Simulation summary

In6WO12 [R-3], -3.6% uniaxial strain along [0001], other dimensions held by SevenNet-0 (machine-learned potential) -> elastic strain energy 13.70 meV atom⁻¹, uniaxial stress σ (positive in tension) -9.911 GPa
AZTS [I-42m], biaxial ε∥ = +1.5%, (001) plane by PBEsol -> elastic strain energy 1.708 meV atom⁻¹, average in-plane stress (σxx + σyy)/2 (tensile > 0) 0.811 GPa
GaAl3N4 [Cm], -1.5% biaxial strain in the (001) plane, other dimensions held by r²SCAN -> elastic strain energy 8.039 meV atom⁻¹, average in-plane stress (σxx + σyy)/2 (tensile > 0) -7.948 GPa
CsNaPdH2 [I4mm], biaxial ε∥ = -1.5%, (001) plane by MACE-MPA-0 (machine-learned potential) -> elastic strain energy 1.036 meV atom⁻¹, average in-plane stress (σxx + σyy)/2 (tensile > 0) -0.504 GPa